First-principles data

- amorphous InGaZnO4, O atom (neighbours Zn at 1.85 Å (which has 4 O), In at 2.01 Å (5 O), In at 2.08 Å (5 O)), defect-free, quenched sample 4, 1 eV broadening, energy scale calibrated to ZnO's measured peak: LAK with a full core hole on r2SCAN geometries (remark: such values missed their lab check; a learned potential made the glass) onset of the O K-edge absorption (where the cross-section reaches 0.25 Mb) 531.46 eV, centroid of the O K-edge absorption (over 528 to 548 eV) 538.73 eV, peak energy of the O K-edge absorption (1st of 3 peaks) 534.1 eV, peak energy of the O K-edge absorption (2nd of 3 peaks) 537.7 eV, peak energy of the O K-edge absorption (3rd of 3 peaks) 541.7 eV
- amorphous In-Ga-Zn-O (In:Ga:Zn = 4:2:3), O atom (neighbours Zn at 2.05 Å (which has 4 O), In at 2.14 Å (5 O), In at 2.17 Å (6 O), In at 2.27 Å (5 O); 2.54 Å from the defect) at an O vacancy (charge 0; the missing O was bonded to 3 In and 1 Zn; nearest metals In at 1.7 Å, In at 2.1 Å, Zn at 2.4 Å, In at 2.7 Å and Zn at 3.1 Å), 1 eV broadening, energy scale calibrated to ZnO's measured peak: r2SCAN with half a core hole (remark: such values missed their lab check; a learned potential made the glass; it may ionize in a larger cell) onset of the O K-edge absorption (where the cross-section reaches 0.25 Mb) 531.05 eV, centroid of the O K-edge absorption (over 528 to 548 eV) 538.33 eV, peak energy of the O K-edge absorption (1st of 3 peaks) 533.4 eV, peak energy of the O K-edge absorption (2nd of 3 peaks) 538.6 eV, peak energy of the O K-edge absorption (3rd of 3 peaks) 541.8 eV
- amorphous In-Ga-Zn-O (In:Ga:Zn = 2:1:2), O atom (neighbours Zn at 1.96 Å (which has 4 O), In at 2.15 Å (5 O), In at 2.16 Å (6 O), In at 2.25 Å (6 O)), defect-free, quenched sample 4, 1 eV broadening, energy scale calibrated to ZnO's measured peak: LAK with a full core hole on r2SCAN geometries (remark: such values missed their lab check; a learned potential made the glass) onset of the O K-edge absorption (where the cross-section reaches 0.25 Mb) 531.59 eV, centroid of the O K-edge absorption (over 528 to 548 eV) 538.35 eV, peak energy of the O K-edge absorption (1st of 3 peaks) 533.9 eV, peak energy of the O K-edge absorption (2nd of 3 peaks) 538.4 eV, peak energy of the O K-edge absorption (3rd of 3 peaks) 544.7 eV
- amorphous In-Ga-Zn-O (In:Ga:Zn = 1:3:6), O atom (neighbours Ga at 1.89 Å (which has 4 O), Ga at 1.91 Å (4 O), Zn at 2.06 Å (5 O), Zn at 2.11 Å (4 O)), defect-free, quenched sample 1, 1 eV broadening, energy scale calibrated to ZnO's measured peak: r2SCAN with half a core hole (remark: such values missed their lab check; a learned potential made the glass) onset of the O K-edge absorption (where the cross-section reaches 0.25 Mb) 533.34 eV, centroid of the O K-edge absorption (over 528 to 548 eV) 538.97 eV, peak energy of the O K-edge absorption (the only peak) 538.0 eV
- amorphous ternary oxide containing indium and zinc in a mole ratio of 1 to 3, O atom (neighbours Zn at 2.00 Å (which has 5 O), In at 2.03 Å (5 O), In at 2.05 Å (4 O); 2.31 Å from the defect) at an O vacancy (charge +2; the missing O was bonded to 2 In and 2 Zn; nearest metals In at 2.1 Å, Zn at 2.6 Å, Zn at 2.6 Å, In at 2.7 Å and Zn at 3.2 Å), 1 eV broadening, energy scale calibrated to ZnO's measured peak: r2SCAN with a full core hole (remark: such values missed their lab check; a learned potential made the glass; includes a lasting rearrangement of the glass) onset of the O K-edge absorption (where the cross-section reaches 0.25 Mb) 530.90 eV, centroid of the O K-edge absorption (over 528 to 548 eV) 538.43 eV, peak energy of the O K-edge absorption (1st of 4 peaks) 532.6 eV, peak energy of the O K-edge absorption (2nd of 4 peaks) 535.3 eV, peak energy of the O K-edge absorption (3rd of 4 peaks) 538.6 eV, peak energy of the O K-edge absorption (4th of 4 peaks) 547.2 eV
- amorphous In-Ga-Zn-O (In:Ga:Zn = 1:1:4), O atom (neighbours Ga at 1.82 Å (which has 4 O), Ga at 1.87 Å (4 O), Zn at 2.02 Å (5 O)), defect-free, quenched sample 2, rearranged to a lower form, 1 eV broadening, energy scale calibrated to ZnO's measured peak: r2SCAN with half a core hole (remark: such values missed their lab check; a learned potential made the glass) onset of the O K-edge absorption (where the cross-section reaches 0.25 Mb) 532.33 eV, centroid of the O K-edge absorption (over 528 to 548 eV) 539.16 eV, peak energy of the O K-edge absorption (1st of 4 peaks) 535.4 eV, peak energy of the O K-edge absorption (2nd of 4 peaks) 537.6 eV, peak energy of the O K-edge absorption (3rd of 4 peaks) 543.6 eV, peak energy of the O K-edge absorption (4th of 4 peaks) 545.7 eV
- amorphous In-Ga-Zn-O (In:Ga:Zn = 1:2:1), O atom (of a hydroxyl; neighbours Zn at 1.99 Å (which has 4 O), Zn at 2.03 Å (4 O), Zn at 2.09 Å (4 O); H at 0.967 Å; 0.97 Å from the defect) at interstitial H (charge +1; as a hydroxyl; nearest metals Zn at 2.5 Å, Zn at 2.5 Å, Zn at 2.5 Å, Ga at 3.2 Å and Ga at 3.2 Å), 1 eV broadening, energy scale calibrated to ZnO's measured peak: r2SCAN with a full core hole (remark: such values missed their lab check; a learned potential made the glass) onset of the O K-edge absorption (where the cross-section reaches 0.25 Mb) 533.68 eV, centroid of the O K-edge absorption (over 528 to 548 eV) 539.42 eV, peak energy of the O K-edge absorption (1st of 2 peaks) 536.6 eV, peak energy of the O K-edge absorption (2nd of 2 peaks) 544.0 eV
- amorphous In-Ga-Zn-O (In:Ga:Zn = 1:3:2), O atom (neighbours Ga at 1.90 Å (which has 5 O), In at 2.09 Å (5 O), In at 2.22 Å (6 O)), defect-free, quenched sample 2, 1 eV broadening, energy scale calibrated to ZnO's measured peak: r2SCAN with a full core hole (remark: such values missed their lab check; a learned potential made the glass) onset of the O K-edge absorption (where the cross-section reaches 0.25 Mb) 531.48 eV, centroid of the O K-edge absorption (over 528 to 548 eV) 538.63 eV, peak energy of the O K-edge absorption (1st of 4 peaks) 533.1 eV, peak energy of the O K-edge absorption (2nd of 4 peaks) 541.3 eV, peak energy of the O K-edge absorption (3rd of 4 peaks) 543.4 eV, peak energy of the O K-edge absorption (4th of 4 peaks) 546.2 eV